First-principles data

Crystal & Case & Method & Remark & Result \\
\hline
silicon-I & substitutional tellurium atom next to a substitutional bismuth atom (Te$_{Si}$–Bi$_{Si}$), charge 0, spin 1/2, about C3v symmetry, nucleus: Te with 3 Si at 2.57 to 2.58 Å and 1 Bi at 3.21 Å, part of the defect, 2.57 Å from the atom with the most spin & DD-PBE0 on HSE06 geometries & probably depends on the cell's size & integrated spin magnetization in the atom's Voronoi volume 0.031 electrons \\
Zn-W co-doped wurtzite GaN with 12.5% Zn and 4.17% W on the cation sites & σ = 0, Ga$_{40}$Zn$_6$W$_2$N$_{48}$ SQS (one configuration), homogeneous P reversal, wurtzite → h-BN-like → inverted wurtzite & DFT (PBEsol) & the same calculation in r2SCAN+rVV10 missed its lab check; real films switch at far lower fields & theoretical intrinsic coercivity from the steepest slope of the polarization-reversal path, forward 29.2 MV/cm; intrinsic E$_c$ from the steepest slope of the path (backward) 29.5 MV/cm \\